Computed values

Calculations on amorphous Ru₃₇Ta₃₇N₂₆ with one Ta atom replaced by Li (mean over sites) with PBEsol on r²SCAN geometries (remark: not checked against measurements; a learned potential made the glass; only 2 sites gave a value; sites were chosen for an easy hop of the host's atom) yield a binding energy to a neighbouring Ta vacancy (positive if they attract) of -0.11 eV.

With DFT-r2SCAN, we obtain for substitutional vanadium on an tantalum site in a-Ta₃₉Al₁₄N₄₇ (mean over sites) (remark: not checked against measurements; a learned potential made the glass; sites were chosen for an easy hop of the host's atom) a binding energy to a neighbouring Ta vacancy (positive if they attract) of -0.34 eV, a barrier to hop into a neighbouring Ta vacancy of 0.76 eV and an activation energy of the vacancy hop relative to Ta's own (barrier difference less binding) of -0.37 eV.

Calculations on Pt on Ta's site in amorphous Ta4N5 (mean over sites) with DFT-r2SCAN (remark: not checked against measurements; a learned potential made the glass; some hops differ from the host atom's; only 1 site gave a value; sites were chosen for an easy hop of the host's atom) yield a binding energy to a neighbouring Ta vacancy (positive if they attract) of 0.48 eV and an activation energy of the vacancy hop relative to Ta's own (barrier difference less binding) of 1.10 eV.